Simulation summary

crystal	space group	system	method	remark	calculated photodiode E_g [eV]
SrMgAl4C4	P2/m, #10	wavelength: 405, thickness: 400, diameter: 20, bias: 0.8, gap: HSE06, bands: semilocal, shift: 0.15	HSE06, with r²SCAN's spin-orbit correction and a shift set by hand	with an input set by hand	1.86